{"compound": "černýite (CCdTS)", "system": "p-type conduction", "method": "r²SCAN + SOC", "remark": "The undoped crystal's own electrons and holes change the coefficient by 10 μV/K or more up to 10¹⁸ per cm³ at 300 K, up to 10¹⁹ at 600 K and up to 10²⁰ at 900 K, and the second set's often at heavier doping and lower temperature too. Those values, of which some even have their sign reversed, hang on the gap, and on giving electrons and holes the same relaxation time. r2SCAN usually makes a gap too narrow. HSE06 gives these bands a gap of 1.07 eV", "highest power factor normalised by the relaxation time at 300 K [×10¹⁰ W/(m K² s)]": 16, "highest power factor normalised by the relaxation time at 600 K [×10¹⁰ W/(m K² s)]": 44, "highest power factor normalised by the relaxation time at 900 K [×10¹⁰ W/(m K² s)]": 69}
{"compound": "BaSeS2", "space_group": "#113", "system": "p-type conduction", "method": "HSE06 + SOC", "highest power factor normalised by the relaxation time at 300 K [×10¹⁰ W/(m K² s)]": 11, "highest power factor normalised by the relaxation time at 600 K [×10¹⁰ W/(m K² s)]": 29, "highest power factor normalised by the relaxation time at 900 K [×10¹⁰ W/(m K² s)]": 38}